We ran r²SCAN on W (Im-3m, #229) ((112)[-1-11] shear superimposed on a constant hydrostatic tensile stress of 2 GPa, other stress components relaxed, stress and strain relative to the hydrostatic state) and found that its minimum W–W distance at maximum stress among atoms that are neighbors in the unstrained crystal is 2.67 Å and its maximum W-W distance at maximum stress among pairs that are neighbors at zero strain is 3.47 Å.